Simulation summary

| Compound | Space group | Case | Method | Calculated band gap E_g [eV] |
|---|---|---|---|---|
| C6H6IP | P21/m | -0.8% uniaxial strain along [010] | HSE03 | 3.4 |